{"formula": "Al₂As₅Ga₃", "sg": "#8", "case": "substitutional Ti on the Al site (Ti_Al) (site 2 of 2), 1 in every 6 substituted", "xc": "DFT (PBEsol)", "remark": "doubtful: it includes the strain energy of another functional's geometry", "ΔE_sub [eV]": 0.99}